Simulation summary

Q: What does HSE06 on r²SCAN+rVV10 geometries give for 2H-MoTe2 (P63/mmc) with Nb on 12.5% of the Mo sites (1.6×10²¹ cm⁻³) (bulk layered crystal, periodic array of neutral dopants, at the undoped r2SCAN+rVV10 lattice, no spin-orbit coupling) (remark: not checked against measurements; unreliable, as the coarse k-mesh may polarize the carriers falsely)?
A: The spin splitting of the valence band edge (minority minus majority) is 0.057 eV and the spin splitting of the conduction band edge (minority minus majority) is 0.026 eV.